[r²SCAN+rVV10] LiGe10MoTe8Se4 [Cm]: ρ_calc = 5.95 g/cm3, formation energy with respect to competing phases = 109 meV atom⁻¹, cohesive energy = 3.45 eV per atom, density of states at the Fermi level = 0.00 per eV per atom
[r2SCAN meta-GGA] Cd2AlPaO6 [P21/c]: ρ_calc = 7.97 g/cm3, formation energy with respect to competing phases = 81 meV atom⁻¹, cohesive energy = 5.54 eV per atom
[r²SCAN+rVV10] Na18Ca2Mg20RhBi19 [P4]: ρ_calc = 4.98 g/cm3, formation energy with respect to competing phases = 45 meV atom⁻¹, cohesive energy = 2.42 eV per atom, density of states at the Fermi level = 0.11 per eV per atom
[r2SCAN meta-GGA] BaSiN2 [R3]: ρ_calc = 4.98 g/cm3, formation energy with respect to competing phases = 295 meV atom⁻¹, cohesive energy = 5.15 eV per atom
[r²SCAN+rVV10] Cu2NS4 [Pca21]: ρ_calc = 3.80 g/cm3, formation energy with respect to competing phases = 23 meV atom⁻¹, cohesive energy = 3.79 eV per atom, density of states at the Fermi level = 0.47 per eV per atom
[r²SCAN+rVV10] LiCa2Cl5 [P-1]: ρ_calc = 2.14 g/cm3, cohesive energy = 4.18 eV per atom
[r²SCAN+U] Mo3O8 [P21/m]: ρ_calc = 4.50 g/cm3, formation energy with respect to competing phases = 38 meV atom⁻¹
[r²SCAN+U] Al7Cr8Sb8PoO48 [Cmm2]: ρ_calc = 5.76 g/cm3, formation energy with respect to competing phases = 47 meV atom⁻¹, density of states at the Fermi level = 0.19 per eV per atom
[r²SCAN+rVV10] RbIr4In6 [P-6m2]: ρ_calc = 11.24 g/cm3, formation energy with respect to competing phases = 108 meV atom⁻¹, cohesive energy = 4.40 eV per atom, density of states at the Fermi level = 0.45 per eV per atom
[r²SCAN+rVV10] LaRh2As [Cmcm]: ρ_calc = 9.07 g/cm3, formation energy with respect to competing phases = -14 meV atom⁻¹, cohesive energy = 5.73 eV per atom, density of states at the Fermi level = 0.40 per eV per atom
[r2SCAN meta-GGA] KNaCaTaAs3 [Pnma]: ρ_calc = 4.48 g/cm3, formation energy with respect to competing phases = 61 meV atom⁻¹, cohesive energy = 3.70 eV per atom
[r2SCAN meta-GGA] RhAl [Pm-3m], spin-restricted: ρ_calc = 7.97 g/cm3, cohesive energy = 5.63 eV per atom, density of states at the Fermi level = 0.273 per eV per atom
[r²SCAN+rVV10] Sb2SiSe4 [P42/m]: ρ_calc = 3.92 g/cm3, formation energy with respect to competing phases = 74 meV atom⁻¹, cohesive energy = 3.31 eV per atom
[r2SCAN meta-GGA] YTh2CN2 [P-3m1]: ρ_calc = 9.53 g/cm3, formation energy with respect to competing phases = 43 meV atom⁻¹, cohesive energy = 6.88 eV per atom, density of states at the Fermi level = 0.24 per eV per atom
[r2SCAN meta-GGA] CsLaRu4As4 [P4mm]: ρ_calc = 7.36 g/cm3, formation energy with respect to competing phases = 238 meV atom⁻¹, cohesive energy = 4.58 eV per atom, density of states at the Fermi level = 0.57 per eV per atom
[r2SCAN meta-GGA] Re5B2P [I4/mcm]: ρ_calc = 17.15 g/cm3, cohesive energy = 6.78 eV per atom, density of states at the Fermi level = 0.476 per eV per atom
[r²SCAN+rVV10] Be2TeSe [Cmmm]: ρ_calc = 4.53 g/cm3, formation energy with respect to competing phases = 94 meV atom⁻¹, cohesive energy = 3.85 eV per atom
[r²SCAN+rVV10] Na2Th2In2N [P-3m1]: ρ_calc = 6.61 g/cm3, cohesive energy = 4.11 eV per atom, density of states at the Fermi level = 0.705 per eV per atom
[r2SCAN meta-GGA] Nd3Y4Pt3 [P63mc]: ρ_calc = 8.13 g/cm3, formation energy with respect to competing phases = 17 meV atom⁻¹, density of states at the Fermi level = 1.07 per eV per atom
[DFT-LDA] CoNb4Te4 [I4/m]: ρ_calc = 8.33 g/cm3, formation energy with respect to competing phases = 129 meV atom⁻¹
[r²SCAN+rVV10] NaTa4Ni20Cu4Te4 [I4/mmm]: ρ_calc = 9.67 g/cm3, formation energy with respect to competing phases = 15 meV atom⁻¹, cohesive energy = 5.07 eV per atom, density of states at the Fermi level = 0.25 per eV per atom
[r2SCAN meta-GGA] Ti2Co [I4/mmm]: ρ_calc = 5.93 g/cm3, formation energy with respect to competing phases = 14 meV atom⁻¹, cohesive energy = 4.96 eV per atom, density of states at the Fermi level = 0.77 per eV per atom
[r2SCAN meta-GGA] Be3AsN [Pm-3m]: ρ_calc = 4.12 g/cm3, formation energy with respect to competing phases = 457 meV atom⁻¹, cohesive energy = 4.05 eV per atom
[r2SCAN meta-GGA] LiHfRh4Ga2 [P4/mmm]: ρ_calc = 10.91 g/cm3, formation energy with respect to competing phases = -44 meV atom⁻¹, cohesive energy = 5.27 eV per atom, density of states at the Fermi level = 0.21 per eV per atom
[r2SCAN meta-GGA] NiTi(PO4)2 [C2/m]: ρ_calc = 3.82 g/cm3, formation energy with respect to competing phases = 34 meV atom⁻¹, cohesive energy = 5.67 eV per atom
[r²SCAN+rVV10] Ca2HgPb2SnAs2Se2 [R-3m]: ρ_calc = 6.63 g/cm3, cohesive energy = 3.48 eV per atom
[r2SCAN meta-GGA] LiTiPd2 [Fm-3m]: ρ_calc = 7.73 g/cm3, formation energy with respect to competing phases = 24 meV atom⁻¹, cohesive energy = 4.13 eV per atom, density of states at the Fermi level = 0.77 per eV per atom
[HSE06+D3] Cd2NF [I41/amd]: ρ_calc = 7.57 g/cm3, formation energy with respect to competing phases = 355 meV atom⁻¹
[r2SCAN meta-GGA] Sr2NiSbO6 [I4/m]: ρ_calc = 6.21 g/cm3, formation energy with respect to competing phases = 38 meV atom⁻¹, cohesive energy = 4.94 eV per atom
[r²SCAN+rVV10] LiCa2IBr2ClF [P-1]: ρ_calc = 2.94 g/cm3, formation energy with respect to competing phases = 92 meV atom⁻¹, cohesive energy = 4.05 eV per atom
[r2SCAN meta-GGA] CuInMo2O8 [C2/c]: ρ_calc = 6.04 g/cm3, formation energy with respect to competing phases = -6 meV atom⁻¹, cohesive energy = 5.20 eV per atom
[r2SCAN meta-GGA] Rb2Mg2(SO4)3 [P213]: ρ_calc = 3.36 g/cm3, formation energy with respect to competing phases = -34 meV atom⁻¹, cohesive energy = 4.65 eV per atom